Simulation summary

formula & space group & case & method & electron affinity (EA) [eV] \\
\hline
Sr3CuIrO6 & C2/c & (110) surface, ending in O over Sr, from the bulk band edges & r²SCAN & 3.1 \\
Nb2Ir2InSb & I-42d & (101) surface, ending in half a plane of Ir over NbSb, from the bulk band edges & r²SCAN & 3.8 \\
LiBH4·H2O(100) slab & P2_1/c, monoclinic & terminated by H over H and H, from the bulk band edges & r²SCAN+rVV10 & 0.5 \\
Ca2ZnN2 & I4/mmm & (101) surface, ending in Ca over N, from the bulk band edges & HSE & 0.7 \\